formula & symmetry & method & volume [Å³ per atom] \\
\hline
V$_2$AlB$_6$ & No. 191 & DFT-r2SCAN & 7.9 \\
CrF3 & R-3 & r2SCAN+U & 13.1 \\